| Crystal | Symmetry | System | Theory | Remark | Principal ¹⁷O hyperfine value (smallest in size) [MHz] | Principal ¹⁷O hyperfine value (middle in size) [MHz] | Principal ¹⁷O hyperfine value (largest in size) [MHz] | Core-polarization part of the isotropic ¹⁷O hyperfine coupling [MHz] |
|---|---|---|---|---|---|---|---|---|
| alpha-quartz O2Si | - | boron on the silicon site neighboring potassium at an interstitial site (B(Si)–K(i)), charge +1, spin 1/2, about C1 symmetry, nucleus: O with 2 Si at 1.59 to 1.62 Å, 2.6 Å from the atom with the most spin | HSE06 | - | 1.12 | 1.54 | -9.34 | 2.60 |
| alpha-Al2O3 | R-3c | Hf on Al's site next to interstitial H, charge +1, spin 1/2, about C1 symmetry, nucleus: O with 3 Al at 1.85 to 2.00 Å and 1 Hf at 1.99 Å, 2.33 Å from the atom with the most spin | HSE06 | this charge is never the stable one | 0.58 | 0.81 | -11.7 | 2.88 |